1. orthorhombic Ba$_3$Sr$_3$Zn$_2$ [Immm]: AM05 (remark: doubtful: it includes the strain energy of another functional's geometry) energy of formation 0.0 eV per atom
2. orthorhombic InGaO$_3$ [Cmc2$_1$], uniaxial [100] strain of -0.75%: r2SCAN+D3(BJ) (remark: without LO-TO splitting) top optical phonon 729 cm⁻¹
3. TiAl3-type VPd$_3$, -1% biaxial strain parallel to (001): MEAM (force field) (remark: without LO-TO splitting) top optical phonon 268 cm⁻¹
4. SC16 gallium arsenide: GAM lowest optical phonon at the zone centre (negative if imaginary) 67.35 cm⁻¹
5. trigonal PtSnS$_2$Te$_2$ [P3m1]: rVV10 (remark: doubtful: it relaxed to a cell whose proportions differ from the given one's by over 8%) bulk modulus 43 GPa
6. tetragonal La$_3$YO$_4$F$_4$ [I4mm]: SevenNet-l3i5+D3(BJ) (machine-learned potential) energy of formation -3.9 eV per atom
7. rhombohedral MgFeF$_6$ [R$\bar{3}$]: SOGGA11 (remark: doubtful) energy of formation -2.3 eV per atom
8. Ti2MoAlN2 [Imm2], at 12 GPa: DFT-LDA density of states within about 0.2 eV of the Fermi level 0.609 states/eV per atom
9. CoNiAl2 [Pmc21]: HISS (remark: doubtful: it relaxed to a cell whose proportions differ from the given one's by over 8%) density of states within about 0.2 eV of the Fermi level 0.327 states/eV per atom
10. triclinic CsSnGaF$_6$ [P1]: GGA-PBEsol bulk modulus 19 GPa
11. orthorhombic Hf$_2$GeSiO$_8$ [Cmm2], constrained to the Hf$_2$SnSiO$_8$ lattice: HSE mean distance to the nearest neighbour 1.901 Å, mean distance from the Ge site to its 6 nearest neighbours 1.958 Å
12. tetragonal Rb$_2$MgI$_2$Cl$_2$ [I4/mmm]: MACE-MPA-0 (machine-learned potential) energy of formation -1.7 eV per atom